Within r²SCAN, Bi at the vanadium position in VLuO$_{4}$ (C2/c, #15) (1 in 4) (remark: doubtful) is found to have a substitution energy of 6.9 eV.

Cd at the In position in SnInAg (F-43m, #216) (1 in 8) was studied in PET-OMAD-S (machine-learned potential), where its substitution energy equals 0.0 eV.

Ti at the vanadium position (site 3 of 3) in WVN$_{2}$ (P3m1, #156) (1 in 12) was studied in GGA-PBEsol, where its substitution energy equals -1.1 eV.

Within r²SCAN, I at the Cl position in YCaO$_{2}$Cl (C2/m, #12) (1 in 6) is found to have a substitution energy of 1.2 eV.

Sb substituting for Te in K2HgTe2 (Ibam) (1 in 12) was studied in r2SCAN+rVV10 (remark: doubtful: it includes the strain energy of another functional's geometry), where its substitution energy equals 1.7 eV.

Ni at the Co position in CoTaGe (F-43m, #216) (1 in 8) was studied in LDA (remark: doubtful: it includes the strain energy of another functional's geometry), where its substitution energy equals 1.0 eV.

Zn at the Ge position in Nb$_{2}$BGe (P6$_{3}$/mmc, #194) (1 in 8) was studied in optPBE-vdW (remark: doubtful), where its substitution energy equals 0.8 eV.

Pb at the Pt position (11-fold site) in Pt$_{2}$Ge (P31m, #157) (1 in 18) was studied in PET-MAD-S 1.6 (machine-learned potential), where its substitution energy equals 0.8 eV.